Computed values

Compound	System	Method	Remark	¹¹⁵In C_Q [MHz]
low-density a-InGaZnO4 model with ρ = 5.24 g·cm⁻³	In atom (bonded to 5 O; 2.58 Å from the defect) at interstitial H (charge -1; as a hydroxyl; nearest metals Ga at 2.5 Å, In at 2.6 Å, In at 2.8 Å, In at 2.8 Å and In at 3.1 Å)	HSE06 on r²SCAN geometries	such values missed their lab check, which had only other elements; a learned potential made the glass; metals trap two of the electrons, and in HSE06 such forms are almost never as stable as charge +1	135